At the r²SCAN on HSE06 geometries level, an interstitial Rh atom in wurtzite GaN (space group P63mc) (charge +1, spin 1, about C3v symmetry, nucleus: N with 4 Ga at 1.92 to 2.13 Å and 1 Rh at 2.22 Å, 2.22 Å from the atom with the most spin, mean of 3 alike) shows a CQ(¹⁴N) of 1.03 MHz and a local spin population from Voronoi analysis of 0.064 electrons. According to RPBE ΔSCF on r²SCAN+rVV10 geometries, a Si atom (in SiH3; bonded to 3 H, and to 3 W of the surface) of the adsorbed product of the step SiH3(NiPr2) → SiH3* + NiPr2* on W(110) with one threefold-site O atom per two top-layer W atoms (2×1 periodicity) (surface concentration Γ = 0.88 nm⁻²) (remark: its lab check passed, but had no case like this; the product may have lower forms) has a Si 2p3/2 binding energy (referenced to the Fermi level, calibrated to one measured line) of 99.50 eV. At the B2GP-PLYP-D3(BJ)//ωB97X-D3(BJ) level, the gas-phase dissociative electron attachment e⁻ + P(NH2)(OtBu)2 → P(OtBu)2 + NH2⁻ (remark: not checked against measurements) shows a thermochemical onset at 0 K of 2.86 eV. According to optB88-vdW//rev-vdW-DF2, CH3CH2OH on the Ir(111) surface at a hexafluoroacetylacetonate precoverage of 1.9 nm⁻² (1.61 nm² cell, hfac: hexafluoroacetylacetonate) (remark: the same calculation in rev-vdW-DF2 missed its lab check on clean surfaces) has a binding energy to the surface (negative if bound) of -1.21 eV. According to r2SCAN, a pair made of an interstitial H atom and a F atom occupying an O lattice site in rhombohedral LaAlO3 (space group R-3c) (charge state 0) (remark: such values missed their lab check, which had only other elements) has a ΔEB(Al 2p) w.r.t. perfect bulk (initial-state approx., 1 atom, 1.9 Å from defect center) of 0.15 eV, a ΔEB(Al 2p) w.r.t. perfect bulk (initial-state approx., 1 atom, 2.2 Å from defect center) of 0.14 eV, a ΔEB(La 3d) w.r.t. perfect bulk (initial-state approx., 1 atom, 2.5 Å from defect center) of -0.29 eV, a ΔEB(La 3d) w.r.t. perfect bulk (initial-state approx., 1 atom, 2.6 Å from defect center) of -0.35 eV, a La 3d binding energy shift from the defect-free crystal in the initial-state approximation, for one atom 3.0 Å from the defect centre (lower value of 2 site types at this distance) of -0.12 eV and an initial-state ΔEB(La 3d) w.r.t. perfect crystal (one atom at r = 3.0 Å from defect center, higher-valued of 2 site types at this r) of 0.01 eV. According to HSE06 at r²SCAN's lattice, a pair made of a native N interstitial and an Y atom occupying an Al lattice site in wurtzite AlN (charge +3, C1 symmetry, local vibrational mode: the highest of 2, mainly a stretch of N-N) (remark: the structure may be metastable in r2SCAN) has a harmonic vibrational frequency of 1602 cm^-1. At the PBEsol on HSE06 geometries level, an Au atom occupying a Ge lattice site in rutile GeO2 (charge 0, spin 1/2, about C2h symmetry, nucleus: Au with 6 O at 1.96 to 2.10 Å, part of the defect and with the most spin) shows a local spin population from Voronoi analysis of 0.408 electrons. According to r2SCAN, a Co atom occupying a Sn lattice site in rutile SnO2 (overall spin moment 2 μB when the defect charge is +1, 1 μB when it is 0) (remark: the spin is unsure; one charge would lose its carrier to a band; such energies were too low in their lab check) has a vertical luminescence energy for conduction-band electron capture, initial defect charge +1 of 1.30 eV and a vertical photoionization energy for hole emission from charge state +1 of 0.48 eV.